Simulation summary

freestanding (101)-oriented ZrO2 thin film 8 cation layers thick, cut from the ferroelectric orthorhombic Pca2_1 phase, polar axis c, with 3 HF taken up on each face per 37 Å² cell
functional: r2SCAN+rVV10
remark: not checked against measurements; the bare film is only metastable; it may have no barrier to the lower form; sensitive to the arrangement of H; only metastable
Δ(E_vac − E_VBM) relative to the bare film (bulk VBM, mean of the two faces): 0.08 eV

freestanding (011)-oriented HfO2 thin film 8 cation layers thick, cut from the ferroelectric orthorhombic Pca2_1 phase, polar axis c, 1×2 cell, with 3 × (F⁻ added on the positive face and O replaced by F on the negative face) per 74 Å² cell
functional: r2SCAN+rVV10
remark: not checked against measurements; the bare film is only metastable; it may have no barrier to the lower form; only metastable
Δ(E_vac − E_VBM) relative to the bare film (bulk VBM, mean of the two faces): 0.99 eV